Calculated properties

r2SCAN+rVV10 run on Fm-3m LaBi(100) on Cm AlGa3N4(010) [wurtzite (11-20)] finished: closest atomic contact across the interface = 2.47 Å, dipole potential step across the interface = -0.448 eV
r2SCAN+rVV10 run on face-centered cubic Ag(111)/rhombohedral Ba₃W₂O₉(112̄3) junction finished: closest atomic contact across the interface = 2.44 Å, dipole potential step across the interface = 0.782 eV
r2SCAN+rVV10 run on orthorhombic Ni₃B(010)/rhombohedral Ba₃Nb₂O₈(0001) junction finished: closest atomic contact across the interface = 1.95 Å, dipole potential step across the interface = 3.41 eV
r2SCAN+rVV10 run on P63/mmc Mg(0001) on R-3m B6O(0001) finished: closest atomic contact across the interface = 2.30 Å, dipole potential step across the interface = -0.832 eV
r2SCAN+rVV10 run on cubic ScSe(100)/orthorhombic Sb₂S₃(100) junction finished: closest atomic contact across the interface = 2.48 Å, dipole potential step across the interface = -0.808 eV
r2SCAN+rVV10 run on fcc Au(111)/orthorhombic Sr₂Si(100) junction finished: closest atomic contact across the interface = 2.40 Å, dipole potential step across the interface = 2.91 eV
r2SCAN+rVV10 run on I41md NbP(101) on P63mc BeO(11-20) finished: closest atomic contact across the interface = 2.33 Å, dipole potential step across the interface = 0.543 eV
r2SCAN+rVV10 run on hexagonal MoC(112̄0)/rhombohedral MgPSe₃(0001) junction finished: closest atomic contact across the interface = 1.83 Å, dipole potential step across the interface = -0.899 eV
r2SCAN+rVV10 run on tetragonal CuGaSe₂(110)/rhombohedral BiAlO₃(112̄0) junction finished: closest atomic contact across the interface = 1.86 Å
r2SCAN+rVV10 run on δ-Ni₂Si(101)/hexagonal BN(0001) junction finished: closest atomic contact across the interface = 2.31 Å, dipole potential step across the interface = 1.34 eV
r2SCAN+rVV10 run on P63/mmc Mg(0001) on F-43m ScPtSb(110) finished: closest atomic contact across the interface = 2.69 Å, dipole potential step across the interface = 0.00748 eV
r2SCAN+rVV10 run on α-Ta(110)/cubic ZnS(110) junction finished: closest atomic contact across the interface = 2.47 Å, dipole potential step across the interface = 0.879 eV